Simulation summary

Task: estimate the r2SCAN+D4 result for a sheet of Sb2S3 (R-3m) (2 layers).
Answer: E<sub>vac</sub> − E<sub>VBM</sub> 5.82 eV

Task: estimate the GGA-PBEsol result for a (11-20)-oriented surface of Al<sub>2</sub>NP (P3m1) (6.9-Å-thick slab).
Answer: E<sub>vac</sub> − E<sub>VBM</sub> 5.32 eV

Task: estimate the rev-vdW-DF2 result for an isolated sheet of GeSb<sub>2</sub>Te<sub>4</sub> (R3m) (1 monolayer) (remark: doubtful).
Answer: E<sub>vac</sub> − E<sub>VBM</sub> 5.30 eV

Q: What does LAK give for a (11-20)-oriented film of AlSb (thickness ≈ 11 Å, As substituted for the outermost Sb)?
A: The E<sub>vac</sub> − E<sub>VBM</sub> is 5.45 eV.

Task: estimate the PBE0@PBE result for an isolated sheet of Si<sub>3</sub>H (outermost H replaced by F).
Answer: E<sub>vac</sub> − E<sub>VBM</sub> 7.23 eV

Q: What does r²SCAN give for a (11-20)-oriented surface of ordered GaP<sub>0.5</sub>Sb<sub>0.5</sub> (P3m1) (4.1-Å-thick slab)?
A: The E<sub>vac</sub> − E<sub>VBM</sub> is 5.54 eV.

Q: What does PBE+D3(BJ) give for an isolated sheet of Sn<sub>3</sub>SeS<sub>5</sub> (R3) (1 monolayer) (remark: doubtful)?
A: The E<sub>vac</sub> − E<sub>VBM</sub> is 6.64 eV.

Q: What does HSE give for a (001)-oriented surface of rutile SnO<sub>2</sub> (6.5-Å-thick slab)?
A: The E<sub>vac</sub> − E<sub>VBM</sub> is 8.15 eV.
As measured, SnO2 (P42/mnm) has an ionisation energy of 7.9 eV.

Q: What does GGA-PBEsol give for a (100)-oriented surface of ordered Si<sub>1.5</sub>Ge<sub>0.5</sub>C (Imm2) (7.8-Å-thick slab)?
A: The E<sub>vac</sub> − E<sub>VBM</sub> is 5.16 eV.

Q: What does GGA-PBEsol give for the (100) surface of Cd5S2Se2Te (I-4m2) (4.3 Å film)?
A: The E<sub>vac</sub> − E<sub>VBM</sub> is 5.35 eV.

Q: What does GGA-PBE give for a (11-20)-oriented surface of ordered ZnS<sub>0.5</sub>Se<sub>0.5</sub> (R3m) (5.9-Å-thick slab)?
A: The E<sub>vac</sub> − E<sub>VBM</sub> is 5.86 eV.

Q: What does HSE06@PBE give for a (100)-oriented surface of HfO<sub>2</sub> (P4<sub>2</sub>/nmc) (3.6-Å-thick slab)?
A: The E<sub>vac</sub> − E<sub>VBM</sub> is 7.24 eV.

Q: What does GGA-PBEsol give for a (110)-oriented surface of hieratite (K<sub>2</sub>SiF<sub>6</sub>) (8.6-Å-thick slab)?
A: The E<sub>vac</sub> − E<sub>VBM</sub> is 8.33 eV.

Task: estimate the PBE+D3(BJ) result for an isolated sheet of ordered InSe<sub>0.5</sub>S<sub>0.5</sub> (Cm) (1 monolayer).
Answer: E<sub>vac</sub> − E<sub>VBM</sub> 6.17 eV

Q: What does GGA-PBEsol give for a (11-20)-oriented surface of Zn<sub>2</sub>BeS<sub>3</sub> (P3m1) (3.7-Å-thick slab)?
A: The E<sub>vac</sub> − E<sub>VBM</sub> is 6.38 eV.

Task: estimate the GGA-PBE result for the (010) surface of InGaAlAs3 (Imm2) (4.2 Å film).
Answer: E<sub>vac</sub> − E<sub>VBM</sub> 5.21 eV

Task: estimate the GGA-PBE result for a (010)-oriented surface of ordered LiCl<sub>0.75</sub>Br<sub>0.25</sub> (C2/m) (7.3-Å-thick slab).
Answer: E<sub>vac</sub> − E<sub>VBM</sub> 6.73 eV

Task: estimate the GGA-PBE result for a (001)-oriented surface of B1 PbTe (16.1-Å-thick slab).
Answer: E<sub>vac</sub> − E<sub>VBM</sub> 4.49 eV
Measurements on PbTe (Fm-3m) find an ionisation energy of 4.9 eV (photoemission threshold).

Q: What does r2SCAN+rVV10 give for a (010)-oriented surface of In<sub>4</sub>N<sub>3</sub>Cl<sub>3</sub> (Cm) (7.6-Å-thick slab)?
A: The E<sub>vac</sub> − E<sub>VBM</sub> is 5.66 eV.

Task: estimate the HSE result for a (010)-oriented surface of ordered Sn<sub>0.5</sub>Ge<sub>0.5</sub>Te (Cm) (4.3-Å-thick slab).
Answer: E<sub>vac</sub> − E<sub>VBM</sub> 4.60 eV

Task: estimate the GGA-PBE result for a (11-20)-oriented surface of Al<sub>2</sub>GaIn<sub>2</sub>Sb<sub>5</sub> (R3m) (6.8-Å-thick slab).
Answer: E<sub>vac</sub> − E<sub>VBM</sub> 4.73 eV

Task: estimate the PBE+D3(BJ) result for a sheet of BiSbSeTe2 (C2/m) (1 layer).
Answer: E<sub>vac</sub> − E<sub>VBM</sub> 5.07 eV

Q: What does DFT-LDA give for a (100)-oriented surface of ZnYAsO (P4/nmm) (4.0-Å-thick slab)?
A: The E<sub>vac</sub> − E<sub>VBM</sub> is 4.38 eV.

Q: What does HSE06@PBE give for a (100)-oriented surface of PdCs<sub>2</sub>I<sub>6</sub> (I4/mmm) (13.8-Å-thick slab)?
A: The E<sub>vac</sub> − E<sub>VBM</sub> is 6.59 eV.

Q: What does r²SCAN give for the (11-20) surface of Al2PAs (P3m1) (6.0 Å film)?
A: The E<sub>vac</sub> − E<sub>VBM</sub> is 5.81 eV.

Q: What does GGA-PBEsol give for a (11-20)-oriented surface of In<sub>2</sub>BAs<sub>3</sub> (P3m1) (8.1-Å-thick slab)?
A: The E<sub>vac</sub> − E<sub>VBM</sub> is 4.78 eV.

Q: What does HSE06@PBE give for an isolated sheet of ordered GaTe<sub>0.5</sub>S<sub>0.5</sub> (remark: doubtful)?
A: The E<sub>vac</sub> − E<sub>VBM</sub> is 5.07 eV.

Q: What does r²SCAN give for a (11-20)-oriented surface of Zn<sub>3</sub>HgCdS<sub>5</sub> (R3m) (5.9-Å-thick slab)?
A: The E<sub>vac</sub> − E<sub>VBM</sub> is 6.12 eV.

Task: estimate the GGA-PBEsol result for the (101) surface of rutile GeO2 (P42/mnm) (9.7 Å film).
Answer: E<sub>vac</sub> − E<sub>VBM</sub> 7.34 eV

Q: What does GGA-PBE give for a (100)-oriented surface of ordered Mg<sub>0.5</sub>Zn<sub>0.5</sub>F<sub>2</sub> (P-42<sub>1</sub>m) (4.7-Å-thick slab)?
A: The E<sub>vac</sub> − E<sub>VBM</sub> is 8.85 eV.

Q: What does PBE+D3(BJ) give for an atomically thin sheet of ordered Sb2S0.5Se0.5Te2 (C2/m, #12) (2 ML)?
A: The E<sub>vac</sub> − E<sub>VBM</sub> is 4.73 eV.

Task: estimate the DFT-LDA result for an isolated sheet of SnTiSe<sub>4</sub> (P2<sub>1</sub>/m) (2 monolayers).
Answer: E<sub>vac</sub> − E<sub>VBM</sub> 5.71 eV